Computed values

Compound  System  Method  Remark  Energy relative to the wurtzite phase [meV per formula unit]
cubic (zinc blende) Al0.75Sc0.25N with 2.08% cation substitution by Ca and 2.08% anion substitution by O  0 GPa, Al35Sc12CaN47O quasirandom supercell, single configuration  PBEsol  not checked against measurements  102.0
zb-AlN:Ca,Sn with Ca on 16.7% and Sn on 16.7% of cation sites  0 GPa, Al32Ca8Sn8N48 quasirandom supercell, single configuration  PBEsol  not checked against measurements  34.2
In/Gd co-doped rocksalt AlN with 4.17% In and 4.17% Gd on the cation sites  0 GPa, Al44In2Gd2N48 quasirandom supercell, single configuration  LDA  the same calculation in r2SCAN+rVV10 missed its lab check  284.8
Na/In co-doped rocksalt ZnO with 8.33% Na and 8.33% In on the cation sites  0 GPa, Zn40Na4In4O48 quasirandom supercell, single configuration  r2SCAN+rVV10  this method missed its lab check  42.1
Li/Ta co-doped rocksalt AlN with 8.33% Li and 8.33% Ta on the cation sites  0 GPa, Al40Li4Ta4N48 quasirandom supercell, single configuration  PBEsol  the same calculation in r2SCAN+rVV10 missed its lab check  21.3
layered hexagonal (held flat) GaN with Sr on 8.33% of the cation sites and Si on 8.33% of the cation sites  stress-free, one quasi-random Ga40Sr4Si4N48 cell  LDA  not checked against measurements  437.7
Mg/Hf co-doped rocksalt Al0.75Sc0.25N with 2.08% Mg and 2.08% Hf on the cation sites  0 GPa, Al34Sc12HfMgN48 quasirandom supercell, single configuration  r²SCAN  the same calculation in r2SCAN+rVV10 missed its lab check  190.3
layered hexagonal (held flat) ZnS with Cd on 50% of the cation sites  stress-free, one quasi-random Zn24Cd24S48 cell  PBEsol  not checked against measurements  257.5
GaN with dual cation substitution by Sr (25%) and Ti (25%) in the layered-hexagonal (h-BN-type) phase, layers held planar  0 GPa, Ga24Sr12Ti12N48 quasirandom supercell, single configuration  r2SCAN+rVV10  not checked against measurements  273.1
zinc blende GaN with Mg on 12.5% of the cation sites and Mo on 4.17% of the cation sites  stress-free, one quasi-random Ga40Mg6Mo2N48 cell  LDA  not checked against measurements  14.6